Simulation summary

Task: estimate the r2SCAN meta-GGA result for non-crystalline Si$_{0.4}$Al$_{0.36}$Ta$_{0.24}$O$_{x}$ (remark: a learned potential made the glass).
Answer: formation energy E$_{f}$ -2.972 eV per atom

Task: estimate the r2SCAN meta-GGA result for amorphous Al67Si33 oxide (remark: a learned potential made the glass).
Answer: formation energy E$_{f}$ -3.039 eV per atom

Task: estimate the r2SCAN meta-GGA result for non-crystalline Al$_{0.5}$Si$_{0.4}$La$_{0.1}$O$_{x}$ (remark: a learned potential made the glass).
Answer: formation energy E$_{f}$ -3.098 eV per atom

Task: estimate the r2SCAN meta-GGA result for amorphous Si95Al5 oxynitride with 31% N (remark: a learned potential made the glass).
Answer: formation energy E$_{f}$ -2.239 eV per atom

Q: What does r²SCAN+D3 give for non-crystalline Se$_{0.563}$Ge$_{0.33}$Te$_{0.107}$ (remark: a learned potential made the glass)?
A: The formation energy E$_{f}$ is -0.148 eV per atom.

Q: What does r2SCAN meta-GGA give for non-crystalline silicon scandium oxynitride (Si$_{0.72}$Sc$_{0.28}$O$_{1.62}$N$_{0.16}$) (remark: a learned potential made the glass)?
A: The formation energy E$_{f}$ is -2.90 eV per atom.

Q: What does r2SCAN meta-GGA give for non-crystalline silicon yttrium tantalum oxynitride (Si$_{0.63}$Y$_{0.25}$Ta$_{0.12}$O$_{1.2}$N$_{0.49}$) (remark: a learned potential made the glass)?
A: The formation energy E$_{f}$ is -2.522 eV per atom.

Q: What does r²SCAN+D3 give for non-crystalline S$_{0.705}$Ge$_{0.18}$Te$_{0.115}$ (remark: a learned potential made the glass)?
A: The formation energy E$_{f}$ is -0.115 eV per atom.

Q: What does r²SCAN+D3 give for amorphous Si18Sb7Se75 (remark: a learned potential made the glass)?
A: The formation energy E$_{f}$ is -0.232 eV per atom.

Task: estimate the r2SCAN meta-GGA result for non-crystalline Al$_{0.74}$Si$_{0.26}$O$_{x}$ (remark: a learned potential made the glass).
Answer: formation energy E$_{f}$ -3.051 eV per atom

Task: estimate the r2SCAN meta-GGA result for non-crystalline silicon scandium oxynitride (Si$_{0.73}$Sc$_{0.27}$O$_{1.012}$N$_{0.569}$) (remark: a learned potential made the glass).
Answer: formation energy E$_{f}$ -2.368 eV per atom

Task: estimate the r2SCAN meta-GGA result for non-crystalline Si$_{0.6}$La$_{0.25}$Al$_{0.15}$O$_{x}$ (remark: a learned potential made the glass).
Answer: formation energy E$_{f}$ -3.151 eV per atom

Q: What does r2SCAN meta-GGA give for non-crystalline strontium silicon oxynitride (Sr$_{0.51}$Si$_{0.49}$O$_{0.745}$N$_{0.497}$) (remark: a learned potential made the glass)?
A: The formation energy E$_{f}$ is -2.337 eV per atom.

Q: What does r²SCAN+D3 give for amorphous Ge24Se56.2S19.8 (remark: a learned potential made the glass)?
A: The formation energy E$_{f}$ is -0.137 eV per atom.

Q: What does r2SCAN meta-GGA give for non-crystalline Al$_{0.55}$Mg$_{0.31}$Si$_{0.14}$O$_{x}$ (remark: a learned potential made the glass)?
A: The formation energy E$_{f}$ is -3.023 eV per atom.

Q: What does r2SCAN meta-GGA give for non-crystalline silicon lanthanum yttrium oxynitride (Si$_{0.51}$La$_{0.31}$Y$_{0.18}$O$_{0.933}$N$_{0.548}$) (remark: a learned potential made the glass)?
A: The formation energy E$_{f}$ is -2.606 eV per atom.